Computed values

We ran PBEsol ΔSCF on r²SCAN+rVV10 geometries on a surface Al atom (bonded to F and 4 O, and to N of the adsorbate; 1.7 Å below the adsorbate-free surface's top heavy atom) beside intact adsorbed NH3 on a-Al2O3 (7.2 F/nm²) (coverage 0.90 per nm²) (remark: its lab check passed, but had no case like this; one small patch, and a learned potential made the glass; the surface is metastable, as it has a lower form; a bond of the surface opens) and found that its aluminum 2p3/2 core-electron binding energy shift (ΔCEBE) from the same level in the substrate is 0.49 eV. We ran r²SCAN ΔSCF on r²SCAN+rVV10 geometries on a surface Al atom (bonded to 6 Ni and 2 Al, and to Cl of the adsorbate; 0.2 Å above the adsorbate-free surface's top heavy atom; one of 2 alike) beside intact adsorbed InCl3 on clean (110) surface of NiAl (coverage 1.08 per nm²) (remark: its lab check passed, but had no case like this) and found that its aluminum 2p3/2 core-electron binding energy shift (ΔCEBE) from the same level in the substrate is 0.47 eV, its Al 2p3/2 core-level shift excluding final-state screening, relative to the same line of the substrate is 0.59 eV and its final-state contribution to the Al 2p3/2 core-level shift relative to the substrate peak is -0.12 eV.